DD-RSH-CAM with spin-orbit coupling gives Cs$_2$RbAlBr$_6$ (Fm-3m) a calculated band gap of 6.47 eV.
HSEsol gives CaMg$_3$Te$_4$ (I-42m) a calculated band gap of 3.27 eV.
r2SCAN predicts that PtSnF$_8$ (C2/c) has a calculated band gap of 2.27 eV.
r2SCAN predicts that ScNbS$_2$ (P2$_1$/m) has a calculated band gap of 0.00 eV.
HSE06 predicts that ilmenite-type LiAsO$_3$ has a calculated band gap of 5.91 eV.
r2SCAN+U predicts that TiF$_3$ (I4$_1$/a) has a calculated band gap of 1.81 eV.
PBE gives Re$_2$O$_5$ (C2/c) a calculated band gap of 0.00 eV.
HSE06 predicts that LuSiSe$_3$ (R-3) has a calculated band gap of 2.29 eV.
HSE06 predicts that demicheleite-(Cl) (BiSCl) has a calculated band gap of 2.49 eV. As measured, it has a band gap of 1.89 eV (SbSI type).
HSE06 gives KLi2NbO4 (Ama2) a calculated band gap of 6.05 eV.
HSE06 gives Tl$_2$Hg$_3$Se$_3$S (P-1) a calculated band gap of 1.85 eV.
r2SCAN+rVV10 gives Sr3Cu2O4I2 (I4/mmm) a calculated band gap of 0.36 eV.
PBE predicts that Sc$_2$Te (P4/nmm) has a calculated band gap of 0.00 eV.
HSE06 predicts that Tl$_2$InBr$_3$ (Amm2) has a calculated band gap of 2.10 eV.
HSE06 gives PdS$_2$Br$_6$ (C2) a calculated band gap of 2.28 eV.
r2SCAN+rVV10 predicts that CsLa2I5 (C2/m) has a calculated band gap of 0.00 eV.
HSE06 predicts that Ga$_2$ZrBr$_6$ (P2$_1$/c) has a calculated band gap of 2.81 eV.
r2SCANh predicts that Rb2InH2(BH4) (P21/m) has a calculated band gap of 1.57 eV.
HSE06 predicts that Cs$_2$AuO$_2$Br (Cmcm) has a calculated band gap of 3.28 eV.
HSE06 predicts that Na$_2$LiAlP$_2$ (P-4m2) has a calculated band gap of 2.15 eV.
r2SCAN+rVV10 predicts that LiErS$_2$ (R-3m) (remark: 4f levels left out) has a calculated band gap of 2.33 eV.
DD-RSH-CAM with spin-orbit coupling predicts that CsSr2Br5 (I4/mcm) has a calculated band gap of 7.24 eV.
r2SCAN predicts that LiTaS3 (Cm) has a calculated band gap of 0.63 eV.
DD-r2SCANH with spin-orbit coupling predicts that K$_2$Se$_2$ (P-62m) has a calculated band gap of 2.73 eV.